Computed values

When Al(C2H5)2Cp adsorbed on Al-terminated Al3Ta(110) is calculated with rev-vdW-DF2 (remark: some starts fell apart, so it may be short-lived), the zero-point energy change on adsorption is -0.02 eV, the net Bader charge on the adsorbate is -0.45 e, the work function change on adsorption (one adsorbate per 1.86 nm²) is -0.11 eV and the highest harmonic wavenumber of the adsorbate is 3124 cm-1.
When the reaction Si-Si + H2O → Si-OH + H-Si of one molecule with one Si-Si bond in non-crystalline SiC hydrogenated to 42 at.% H (cell formula Si40C44H60) (at one 2.4 Å bond picked for a low transition state, with the attacked Si bonded to 3 C and 1 Si, and the leaving Si to 3 C and 1 Si at angles of 96°, 101° and 118° to the bond, in the product) is calculated with r2SCAN+rVV10 (remark: the glass is a bond-switching model), the Bader charge of the attacked Si is 2.92 e, the Bader charge of the leaving Si is 2.73 e, the Bader charge of the molecule's O is -1.46 e and the Bader charge of the transferred H is -0.69 e.
We ran rev-vdW-DF2 on an adlayer of atomic C on Al/Ru-terminated RuAl(110) (1.01 nm² cell) and found that its work function (1.0 per nm²) is 5.09 eV, its mean Bader charge per adsorbate (1.0 per nm²) is -0.84 e, its work function (3.9 per nm²) is 5.45 eV, its mean Bader charge per adsorbate (3.9 per nm²) is -0.88 e, its work function (4.9 per nm²) is 5.48 eV and its mean Bader charge per adsorbate (4.9 per nm²) is -0.85 e.
We ran DFT-LDA on perovskite-phase SrTiO3 with Ca occupying 4 of the Sr sites in 8 formula units (one quasi-random cell, (110) film at 0% biaxial strain, space group Pm, pseudocubic axes a ≤ b, single domain at 0 K and fixed strain) (remark: the same calculation in r2SCAN+rVV10 missed its lab check; the perovskite cell's tilts and polarity may come from its cation order; for one orientation of the dopants; the cell is polar, so this may be a frozen ferroelectric's response; omits the quantum motion that keeps real SrTiO3 non-polar) and found that its permittivity between fields of ±1 MV/cm (normal to the film) is 127, its polarization induced by 1 MV/cm (normal to the film, in the stiffer sense) is 9.84 μC/cm² and its energy density stored at 1 MV/cm (normal to the film, in the stiffer sense) is 4.03 J/cm³.
We ran ωB97M-V//ωB97X-D3(BJ) on the gas-phase dissociation Te(SiMe3)F⁻ (rearranged) → TeF⁻ + SiMe3 (remark: not checked against measurements) and found that its dissociation energy at 0 K is 2.73 eV.
When the fluorine interstitial in 2H-MoTe2 in P63/mmc, No. 194 is calculated with DD-RSH-CAM, the distance from the F atom to its nearest neighbour, Te (charge +1) is 1.92 Å.
When O vacancy with 2 added H atoms near the amorphous Al2O3/amorphous InGaZn4O7 interface (2.2 Å from interface 1 on the amorphous InGaZn4O7 side) is calculated with HISS (remark: one site in one model; the passivant doesn't stay bonded at the defect; includes a wider rearrangement of the stack; the same calculation in HSE06 missed its lab check), the transition level above valence band of amorphous InGaZn4O7 (+4/+2) is 2.35 eV.
When a Ga atom (bonded to 5 O; 3.58 Å from the defect) at an O vacancy holding one H (charge +1; as H on metal; the missing O was bonded to 3 Ga; nearest metals Ga at 1.7 Å, Ga at 2.5 Å, Ga at 2.6 Å, Ga at 3.6 Å and Ga at 3.6 Å) in Ga2O3 with an amorphous structure is calculated with r²SCAN (remark: such values missed their lab check; a learned potential made the glass; includes a lasting rearrangement of the glass), the quadrupole coupling C_Q of ⁷¹Ga is -17.0 MHz and the field-gradient asymmetry η is 0.84.
We ran LAK on r2SCAN geometries on a Ga atom (neighbours O at 1.78, 1.84, 1.85 and 1.87 Å; nearest metal Zn at 2.70 Å; 2.51 Å from the defect) at interstitial H (charge 0; as H on metal; nearest metals Zn at 1.8 Å, Zn at 2.3 Å, Zn at 2.3 Å, Ga at 2.3 Å and Ga at 2.5 Å) in amorphous In-Ga-Zn-O (In:Ga:Zn = 4:1:1) (remark: a learned potential made the glass; the structure isn't a minimum in HSE06; the isotropic part lacks core polarization; this form is never the stable one in HSE06) and found that its isotropic ⁶⁹Ga hyperfine coupling is -45.0 MHz, its principal ⁶⁹Ga hyperfine value (smallest in size) is -43.6 MHz, its principal ⁶⁹Ga hyperfine value (middle in size) is -44.0 MHz and its principal ⁶⁹Ga hyperfine value (largest in size) is -47.4 MHz.
We ran r2SCAN+rVV10 on the reaction AsH3(g) → AsH2* + H* (dissociative adsorption) at the two atoms of one dimer (bare Si and bare Si) on bare Si0.25Ge0.75(001)-2×1 surface (slab model with a 2.51 nm² lateral cell) (remark: one random arrangement of the alloy) and found that its length of the new As-Si bond in the product is 2.38 Å and its length of the new H-Si bond in the product is 1.49 Å.
When atomic H on the Ni-terminated δ-Ni2Si(100) surface (axes b < a < c, 1.9 H atoms/nm², most stable site) is calculated with rev-vdW-DF2, the largest displacement of a host atom is 0.17 Å and the strain energy of the host lattice is 0.13 eV.
When the reaction NiCp(NO)(g) + 4 SiH2I2(g) → NiSi2(s) + CpH(g) + 2 SiI4(g) + 7/2 H2(g) + NO(g) is calculated with optB88-vdW//rev-vdW-DF2 (remark: this method missed its lab check, putting depositions too far uphill), the electronic reaction energy is -0.18 eV, the reaction free energy with each gas at 1 bar (200 °C) is -1.34 eV, the reaction free energy with each gas at 1 bar (300 °C) is -1.56 eV and the reaction free energy with each gas at 1 bar (400 °C) is -1.78 eV.
When H at an interstitial site in amorphous In-Zn oxide (In:Zn = 2:1 at. ratio) (structure 4, 168 atoms per cell) is calculated with HISS + transition-state theory with r2SCAN prefactors (remark: a learned potential made the glass; the activation energy is too high, to judge by measurements), the activation energy of the defect's diffusivity (charge +1, 100 to 400 °C) is 1.30 eV and the log10 of the diffusivity's Arrhenius prefactor in cm²/s (charge +1, 100 to 400 °C) is -2.1.
When the arsenic interstitial in yttrium aluminum garnet (Y3Al5O12) is calculated with r2SCAN with HSE06 band edges (remark: a lower state may be missing; an unsure finite-size correction), the zero phonon line (electron capture at charge +5) is 4.40 eV, the relaxation energy (electron capture at charge +5) is 2.54 eV, the mean phonon energy (electron capture at charge +5) is 53 meV, the classical barrier to nonradiative capture (electron capture at charge +5) is 0.34 eV and the emission width at 300 K (electron capture at charge +5) is 0.98 eV.
When CO-for-Se substitution in a suspended 2H-WSe2 monolayer is calculated with rev-vdW-DF2 (remark: such values missed their lab check), the transition level above valence band (+1/0) is -0.25 eV, the transition level below conduction band (+1/0) is 1.85 eV, the transition level relative to the vacuum level (+1/0) is -5.56 eV, the transition level above valence band (0/-1) is 0.97 eV, the transition level below conduction band (0/-1) is 0.63 eV and the transition level relative to the vacuum level (0/-1) is -4.34 eV.
When Mn migration by the interstitial mechanism in wurtzite GaN in P63mc (path: the lowest for long-range travel within one plane, charge +2) is calculated with HSE (remark: not checked against measurements), the migration barrier is 1.53 eV.